Calculated properties

Task: estimate the DD-PBE0 on HSE06 geometries result for the C(O)–Cl(O) center in monoclinic zirconium(IV) oxide in No. 14 (charge 0, spin 1/2, on the O site with 4 Zr at a mean 2.21 Å and the O site with 3 Zr at a mean 2.09 Å, about C1 symmetry, nucleus: Zr with 6 O at 2.03 to 2.22 Å and 1 Cl at 2.44 Å, 4.71 Å from the atom with the most spin) (remark: this charge is never the stable one; the sign means little, as η is near 1).
Answer: e²qQ/h (⁹¹Zr) -23.4 MHz

Task: estimate the r2SCAN on HSE06 geometries result for the N(O)–Y(Zr) center in ordered Hf0.5Zr0.5O2 in No. 7 (polar orthorhombic phase, Hf and Zr in alternate (001) planes, charge +3, spin 1/2, on the O site with 1 Hf and 2 Zr at a mean 2.11 Å, about C1 symmetry, nucleus: Zr with 7 O at 2.07 to 2.36 Å, 3.2 Å from the atom with the most spin).
Answer: e²qQ/h (⁹¹Zr) 33.3 MHz and Voronoi spin population of the atom 0.008 electrons